Calculated properties

Formula; Space group; System; Theory; Remark; Result
InAlS2Se; Cmc21, No. 36; sheet, 2L; HSE12; -; E_vac − E_CBM 4.24 eV
Cs2Rb2Ag3AuS2Se2; P1, No. 1; -; PET-MAD-S 1.6 (machine-learned potential); -; "polycrystalline transverse sound velocity 1.200 km/s; Debye temperature from elastic constants 119.9 K"
InGaCuO4; Cm, No. 8; -; SCAN; -; magnetic moment per atom 0.14 μ_B/atom
Sc2TiMnSi2; P-4m2; -; MS0; doubtful; magnetic moment per atom 0.16 μ_B/atom
RuRh5Al6; Immm, No. 71; (001) face, film thickness 6.3 Å; DFT (r2SCAN); -; WF 4.73 eV
O′3-type Na3SbCo2O6; -; (010) face, film thickness 9.1 Å; DFT-PBEsol; -; E_vac − E_CBM 3.08 eV
ZrW2Te6; P-31m, No. 162; -; vdW-DF3-opt2; -; density of states within about 0.4 eV of the Fermi energy 0.565 states/eV per atom
Pd4Ni2Ge2Si; Amm2, No. 38; (010) face, film thickness 16.3 Å; DFT (r2SCAN); -; WF 4.65 eV